According to PBEsol, Fe1 Mg1 Rh2 Sc2 in P-3m1 has a maximum magnetic moment on an individual atom of 1.38 μB, a net magnetization of 0.14 T, a magnitude of the spin polarization at the Fermi level of 73 % and an E(lowest non-FM order) − E(FM) of 11 meV per magnetic atom.
According to r2SCAN+rVV10, As4 Co1 Ni3 Sc1 in P21/m has a maximum magnetic moment on an individual atom of 0.98 μB, a net magnetization of 0.00 T, a magnitude of the spin polarization at the Fermi level of 0.00 % and an E(lowest non-FM order) − E(FM) of -40 meV per magnetic atom.
According to r2SCAN+U, Ni6FeO7 in Amm2 has a maximum magnetic moment on an individual atom of 3.35 μB, a net magnetization of 0.00 T and an E(lowest non-FM order) − E(FM) of -100.6 meV per magnetic atom.
At the r2SCAN level, HfMo2O5 in Pc (remark: the magnetic order is undecided) shows a maximum magnetic moment on an individual atom of 0.54 μB, a net magnetization of 0.02 T, a magnitude of the spin polarization at the Fermi level of 5 % and an E(lowest non-FM order) − E(FM) of 0.0 meV per magnetic atom.
According to r2SCAN, Co8 Ni5 in R-3m has a maximum magnetic moment on an individual atom of 2.10 μB, a net magnetization of 1.56 T, a magnitude of the spin polarization at the Fermi level of 54 % and an E(lowest non-FM order) − E(FM) of 40 meV per magnetic atom.
At the r2SCAN+U level, O3 Ti1 Zr1 in P-1 shows a maximum magnetic moment on an individual atom of 1.21 μB, a net magnetization of 0.00 T and an E(lowest non-FM order) − E(FM) of -94 meV per magnetic atom.
According to r2SCAN+rVV10, Fe1 In1 Ir1 S5 in C2/m has a maximum magnetic moment on an individual atom of 3.09 μB, a net magnetization of 0.00 T and an E(lowest non-FM order) − E(FM) of -169 meV per magnetic atom.
According to r2SCAN, Ba3 N4 Sn3 in P1 has a maximum magnetic moment on an individual atom of 0.22 μB, a net magnetization of 0.00 T, a magnitude of the spin polarization at the Fermi level of 0.00 % and an E(lowest non-FM order) − E(FM) of -28 meV per magnetic atom.
According to r2SCAN+U, Hf1 Mn2 O6 V2 in Pnma has a maximum magnetic moment on an individual atom of 4.16 μB, a net magnetization of 0.00 T and an E(lowest non-FM order) − E(FM) of -203 meV per magnetic atom.
At the LAK level, O6 Ru1 Ti2 in P21/c shows a maximum magnetic moment on an individual atom of 1.08 μB, a net magnetization of 0.00 T and an E(lowest non-FM order) − E(FM) of -140 meV per magnetic atom.
According to r2SCAN+U, B8 O24 Sn1 V7 in R-3 has a maximum magnetic moment on an individual atom of 1.77 μB, a net magnetization of 0.48 T, a magnitude of the spin polarization at the Fermi level of 100 % and an E(lowest non-FM order) − E(FM) of 6 meV per magnetic atom.
At the r2SCAN level, Cu1 Hf1 O6 Y2 in P21/c shows a maximum magnetic moment on an individual atom of 0.55 μB, a net magnetization of 0.00 T and an E(lowest non-FM order) − E(FM) of -115 meV per magnetic atom.
According to r2SCAN+U, CrRh3O6 in Pbca has a maximum magnetic moment on an individual atom of 2.39 μB, a net magnetization of 0.00 T and an E(lowest non-FM order) − E(FM) of -8 meV per magnetic atom.
At the r2SCAN level, La2V2Ge3 in Cmcm shows a maximum magnetic moment on an individual atom of 1.43 μB, a net magnetization of 0.00 T and a magnitude of the spin polarization at the Fermi level of 0.00 %.
According to r2SCAN+U, MnFeF6 in C2/c has a maximum magnetic moment on an individual atom of 4.07 μB and an E(lowest non-FM order) − E(FM) of -52.3 meV per magnetic atom.
According to r2SCAN+rVV10, Mn2VS4 in P-1 has a maximum magnetic moment on an individual atom of 3.63 μB, a net magnetization of 0.00 T, a magnitude of the spin polarization at the Fermi level of 0.00 % and an E(lowest non-FM order) − E(FM) of -40 meV per magnetic atom.